Calculated properties

compound	symmetry	method	remark	highest phonon wavenumber at q = 0 (without LO–TO splitting) [cm-1]
monoclinic CsNaO₂Pd	C2/m, no. 12	HSE06	without LO-TO splitting	579
rhombohedral As₂LaPd	R3̄m, no. 166	PET-MAD-S 1.6 (machine-learned potential)	doubtful: it relaxed to a cell whose proportions differ from the given one's by over 8%; without LO-TO splitting	144
HfZrLi2	P4mm	r²SCAN	without LO-TO splitting	341
tetragonal BeHg₂MgTe₄	P4̄m2, no. 115	PET-OMat-S (machine-learned potential)	without LO-TO splitting	410